When a defect pair of an aluminum atom occupying a hafnium lattice site and a silicon atom occupying a hafnium lattice site in monoclinic HfO$_2$ (charge 0, spin 1/2, about C1 symmetry, nucleus: Si with 4 O at 1.64 to 1.66 Å, part of the defect, 2.87 Å from the atom with the most spin) is calculated with PBEsol on HSE06 geometries (remark: a lower, rearranged state exists; the isotropic part lacks core polarization), the isotropic ²⁹Si hyperfine coupling a is 16.2 MHz and the axial ²⁹Si hyperfine coupling b (A∥ = a + 2b) is -0.58 MHz.
When a 6-atom Mn cluster on α-cristobalite SiO$_2$(101) at 4.9 F nm⁻² (lowest form found, unreacted with the surface) is calculated with r2SCAN+rVV10 (remark: this method missed its lab check; rests on an intact structure that is metastable against reacting with the surface; its magnetic state differs between methods), the binding energy per atom against isolated adatoms (positive if bound) is 1.33 eV, the energy to detach one atom as an isolated adatom is 1.52 eV, the binding energy per atom against free atoms (positive if bound) is 1.48 eV, the energy to split into adsorbed clusters of 4 and 2 atoms is 2.73 eV and the energy to split into adsorbed clusters of 3 and 3 atoms is 2.84 eV.
We ran rev-vdW-DF2 on subsurface interstitial H under the Ru(10-11) surface (the most weakly bound atom of an adsorbed layer of 15.1 H atoms/nm² (10 per cell), with the others left on the surface, most stable site 2.15 to 4.3 Å deep) and found that its height of H above the clean surface's top atoms is -3.17 Å, its distance from H to the nearest Ru is 1.93 Å, its distance from H to the nearest other H of the layer is 4.40 Å and its Bader charge of H is -0.18 e.
When a near-interfacial O_i defect in the SiO$_2$-on-4H-SiC(11-20) structure (0.4 Å into the amorphous SiO2 from interface 2, bonded to 1 C + 2 Si at charge 0, bonded to 2 Si at charge -2) is calculated with HISS (remark: one site in one model; its rebonding leaves an atom further out short of a bond; its depth differs with its charge; the same calculation in HSE06 missed its lab check), the transition level above valence band of 4H-SiC (0/-1) is 2.01 eV and the transition level above valence band of 4H-SiC (-1/-2) is 2.44 eV.